DFT results

DFT-PBEsol gives Cd2Hg3ZnTe6 (space group P3m1) (P3m1 order with 10% unlike pairs) a formation energy of -0.25 eV per atom.

HSE06@PBE predicts that Ga7AlP8 (space group P3m1, #156) (-3% biaxial strain in the (0001) plane) has a calculated lowest direct bandgap of 2.766 eV.

DFT-PBEsol predicts that cubic perovskite PbSnO3 has an a-axis lattice constant of 4.075 Å, a calculated density of 9.174 g/cm^3, a ⟨d_NN⟩ of 2.206 Å, a minimum first-shell coordination distance d_min of Sn of 2.038 Å and a longest Sn bond length in the first coordination shell of 2.038 Å. In experiments on PbSnO3 (phase not stated), the density is 8.1 g/cm³.

DFT (LDA) predicts that B2Te5 (space group I4/m) has a calculated lowest direct bandgap of 0.965 eV.

DFT-r2SCAN predicts that TaPbSe2 (space group P-6m2, #187) (-3% uniaxial strain along [11-20]) has a lowest q = 0 optical phonon frequency ν_opt (minus sign if imaginary) of 21.79 cm⁻¹.

PBE+U predicts that Mg2CoMnO5 (space group Ima2) has a total magnetic moment per atom of 0.00 μB per atom.

r²SCAN+D3(BJ) gives HgSnGeO (space group R3m, #160) an average DOS within approximately ±0.2 eV of the Fermi level of 0.145 states/eV per atom.

PBE+D3(BJ) predicts that ZnSnN2 (space group R3m, #160) has a calculated density of 6.413 g/cm^3, a ⟨d_NN⟩ of 2.048 Å, an a-axis lattice constant of 3.399 Å, a c-axis lattice parameter of 16.46 Å and a Sn-site bond distance averaged over the first neighbor shell of 2.026 Å.

DFT-PBE predicts that CoNi21InSi6 (space group F-43m) has a formation energy of -0.23 eV per atom.

DFT-PBEsol gives Ti5C2N3 (space group C2/m, #12) a formation energy of -1.54 eV per atom.

DFT-PBE gives Ge3Si3N8 (space group Imm2) (+2.25% biaxial strain in the (100) plane) a calculated lowest direct bandgap of 2.055 eV.

DFT (LDA) gives CdHgZn2Te4 (space group P3m1, #156) a directionally averaged hole effective mass (harmonic mean) of 0.102 m_0.